Calculated properties

B for Si in plane 3 (site 2, with 4 Si as neighbours) at a contact of amorphous Ti0.33Si0.67 on Si, sample 3
functional: a tunnelling model on HSE06 with spin–orbit coupling
log10 of the specific contact resistivity in Ω·cm²: -9.38

P_Si defect with 4 Ti and 3 Si in its coordination shell at site 6 in plane 1 of the Si/a-Ti0.50Si0.50 junction (wide sample 4)
functional: a tunnelling model on r2SCAN (VASP, relaxed)
log10 of the specific contact resistivity in Ω·cm²: -9.33

In-doped a-Ti0.33Si0.67/Si contact (sample 3, dopant on Si site 4 in plane 2, with 4 Si neighbors)
functional: a tunnelling model on r2SCAN (VASP, relaxed, force limit: 0.01, spin orbit: False)
log10 of the specific contact resistivity in Ω·cm²: -9.27

Al for Ge in plane 1 (site 4, with 2 Ni and 2 Ge as neighbours) at a contact of amorphous Ni0.50Ge0.50 on Ge, sample 3
functional: a tunnelling model on r2SCAN (VASP, relaxed)
log10 of the specific contact resistivity in Ω·cm²: -9.26

As-doped a-Ti0.50Si0.50/Si contact (sample 17, dopant on Si site 4 in plane 3, with 4 Si neighbors)
functional: a tunnelling model on r2SCAN (VASP, relaxed)
log10 of the specific contact resistivity in Ω·cm²: -9.36

Sn-doped a-Ti0.50Si0.50/Si contact (sample 11, dopant on Si site 2 in plane 4, with 4 Si neighbors)
functional: a tunnelling model on r2SCAN (VASP, unrelaxed)
log10 of the specific contact resistivity in Ω·cm²: -9.22

S for Ge in plane 5 (site 8, with 1 Ge and 3 Si as neighbours) at a contact of amorphous Ti0.50(Si,Ge)0.50 on Si0.5Ge0.5, wide sample 3
functional: a tunnelling model on r2SCAN (our DFT code, on VASP's structure)
log10 of the specific contact resistivity in Ω·cm²: -9.36

P for Si in plane 3 (site 2, with 2 Ge and 2 Si as neighbours) at a contact of amorphous Ti0.50(Si,Ge)0.50 on Si0.5Ge0.5, sample 12
functional: a tunnelling model on r2SCAN (VASP, relaxed)
log10 of the specific contact resistivity in Ω·cm²: -9.44

Se-for-Ge substitution at plane 5, site 3 (1 Ge + 3 Si coordination) in a-Ti0.33(Si,Ge)0.67-on-Si0.5Ge0.5 contact sample 4
functional: a tunnelling model on r2SCAN (VASP, relaxed)
log10 of the specific contact resistivity in Ω·cm²: -9.41

Ga_Si defect coordinated to 1 Ti and 4 Si at site 4 in plane 2 of Si/a-Ti0.50Si0.50 junction sample 15
functional: a tunnelling model on r2SCAN (our DFT code, on VASP's structure)
log10 of the specific contact resistivity in Ω·cm²: -9.16

Sb-doped a-Ni0.50Si0.50/Si contact (sample 3, dopant on Si site 1 in plane 3, with 4 Si neighbors)
functional: a tunnelling model on HSE06 with spin–orbit coupling (our DFT code)
log10 of the specific contact resistivity in Ω·cm²: -9.35

Sb-doped a-Ti0.50Si0.50/Si contact (sample 14, dopant on Si site 4 in plane 3, with 4 Si neighbors)
functional: a tunnelling model on r2SCAN (VASP, relaxed, spin orbit: False)
log10 of the specific contact resistivity in Ω·cm²: -9.33